DFT results

Crystal  Symmetry  Method  Remark  ΔH_mix relative to LiNbO₃ (R-3) and LiTaO₃ (R-3) [meV atom⁻¹]
lithium tantalum niobium oxide Li₂TaNbO₆  R3  DFT-HSE06  doubtful: it includes the strain energy of another functional's geometry  1.130